Simulation summary

[r2SCAN meta-GGA] interstitial N at the Σ5 (310)[001] symmetric tilt grain boundary in CsCl-type NiAl, 1.29 solute atoms per nm² (remark: not checked against measurements): segregation energy from the same sort of site in bulk NiAl (negative if bound) (most stable site) = -1.37 eV